DFT results

rev-vdW-DF2 run on ordered Sc₀.₇₅In₀.₂₅N [P4̄3m], -0.5% biaxial strain parallel to (111) finished: theoretical direct band gap = 2.152 eV
HSE06 hybrid DFT run on InScO₃ [P3m1], +2.4% biaxial strain parallel to (112̄0) finished: theoretical band gap = 3.4 eV
MACE-MPA-0 (machine-learned potential) run on Ag₂AuSn [Pm] finished: formation energy = -0.1 eV per atom
PET-OMat-S (machine-learned potential) run on MnFe4Pt2Pd3 [Pm] finished: lowest ω_opt(Γ) (< 0 if imaginary) = 72.69 cm^-1